compound & space group & system & functional & remark & result \\
\hline
bare WC(0001), ending in W & - & ordered monolayer of the phosphonic acid C18H39O3P (R-PO(OH)2 → RPO3H* + ½ H2, R = octadecyl) & r2SCAN+rVV10 on rev-vdW-DF2 geometries & this kind of calculation missed its lab check & SAM packing density with the lowest energy per adsorbate (3.42 vs 3.9 vs 4.55) 4.55 molecules/nm² \\
low-cristobalite SiO$_2$(101) carrying 4.9 non-geminal silanols per nm², with 2.5 HCl per nm² added & - & one impact of a neutral 50 eV Ar atom, incident along the normal, on a line that passes 1.64 Å from O 0.3 Å below the top and 1.97 Å from H at the top, slab at 0 K, depths below the host's highest atom, negative above it & r2SCAN molecular dynamics & one trajectory, not a mean & lattice kinetic energy of the slab at time 437.8 fs 6.49 eV \\
Mo((CH$_3$)$_3$CN)2(N(CH$_3$)$_2$)2* → Mo((CH$_3$)$_3$CN)2(CH$_3$NCH$_2$)(N(CH$_3$)$_2$)* + H* on Mo(321) with 9.0 NH/nm² preadsorbed & - & simulation cell of 1.67 nm² in the surface plane & rev-vdW-DF2 & this method missed its lab check on clean surfaces' barriers; the layer rearranges into a higher form than its reference, and a lower one may exist; the search may have missed a lower arrangement of the layer; the clean surface's value is doubtful & transition-state energy relative to that on the clean surface, both referenced to the gas phase 2.82 eV \\
MgCp2 adsorbed on GaN(0001), with NH2 on three in four of the top Ga atoms and NH3 on the rest & - & coverage 0.95 per nm², intact & ωB97M-V//r2SCAN+rVV10 & not checked against measurements; the slab has an unscreened polarization field & ΔE$_{ads}$ (negative means binding) -0.57 eV \\
near-interface N_O in an a-Al$_2$O$_3$/a-InGaZnO$_4$ stack & - & 0.6 Å deep in the a-InGaZnO$_4$ layer measured from interface 2, bonded to 1 Al, 1 Ga and 1 In & r2SCAN & one site in one model; a metastable level in HSE06; the glass itself may hold the carrier; includes a wider rearrangement of the stack; not converged with the cell's size; an unsure charge correction; the same calculation in HSE06 missed its lab check & E(+3/+2) − E$_V$, with E$_V$ of amorphous InGaZnO$_4$ 0.83 eV \\
a-InGaZnO (In:Ga:Zn = 1:3:6) & - & In atom (bonded to 5 O; to 6 O without the defect; 2.48 Å from the defect) at an O vacancy (charge 0; the missing O was bonded to 3 In and 1 Zn; nearest metals In at 2.0 Å, Zn at 2.4 Å, In at 2.5 Å, In at 2.5 Å and In at 3.0 Å) & r2SCAN & not checked against measurements; a learned potential made the glass; it may ionize in a larger cell; with the core hole its sign may differ & initial-state In 1s binding energy relative to the average for indium in the defect-free film 0.12 eV; In 1s binding energy shift in the initial-state approximation, relative to the same atom without the defect 0.10 eV \\
monoclinic ZrO2 & P21/c & C on O's site next to Nb on Zr's site, charge -2, spin 1/2, on the O site with 4 Zr at a mean 2.21 Å, about C1 symmetry, nucleus: Zr with 7 O at 2.06 to 2.27 Å, 3.46 Å from the atom with the most spin & r2SCAN on HSE06 geometries & not checked against measurements & ⁹¹Zr quadrupole coupling constant C$_Q$ -21.3 MHz \\
CC(O)O(ads) → CO$_2$(ads) + C(ads) on Ir(100) & - & - & r2SCAN+rVV10//rev-vdW-DF2 & the same calculation in rev-vdW-DF2 missed its lab check & E$_a$ from the adsorbed reactant 0.63 eV \\